First-principles data

Within r2SCAN+rVV10, a Rh-on-Mo substitution in 2H-molybdenum ditelluride (P63/mmc) is found to have a rhodium Bader net charge at a total defect charge of +1 of -0.26 e, a rhodium Bader net charge at a total defect charge of 0 of -0.26 e and a rhodium Bader net charge at a total defect charge of -1 of -0.25 e.